Crystal & System & Functional & Remark & Result \\
\hline
freestanding (011)-oriented Hf$_{0.5}$Zr$_{0.5}$O$_{2}$ thin film 8 cation layers thick, cut from the ferroelectric orthorhombic Pca2_1 phase & polar axis c, Hf and Zr in alternate planes, with 1 × (O replaced by 2 F) on each face per 37 Å² cell, faces named by its polarization as cut & one-shot HSE06 on r²SCAN+rVV10 orbitals and geometries & not checked against measurements; the film left that phase as it relaxed, and what it became depends on the search; the bare film is only metastable & E$_{sub}$ per substitution of 2 F for one O on the pristine slab, using HF and producing H$_{2}$O (negative when energetically favoured) -2.987 eV \\
freestanding (011)-oriented HfO$_{2}$ thin film 8 cation layers thick, cut from the ferroelectric orthorhombic Pca2_1 phase & polar axis c, with 2 H2O taken up on each face and 1 × (H⁺ taken off on the positive face and H⁺ added on the negative face) per 37 Å² cell & r²SCAN+rVV10 & not checked against measurements; the bare film is only metastable & cumulative H$_{2}$O adsorption energy per cell on the initially bare film (negative if energetically favoured) -8.016 eV \\
freestanding (010)-oriented ZrO$_{2}$ thin film 6 cation layers thick, cut from the ferroelectric orthorhombic Pca2_1 phase & polar axis c, with 2 H2O taken up on each face per 27 Å² cell & r²SCAN on r²SCAN+rVV10 geometries & the same calculation in r2SCAN+rVV10 missed its lab check; the bare film is only metastable & ΔE$_{ads}$ per H$_{2}$O vs. the bare slab (exothermic if negative) -1.694 eV \\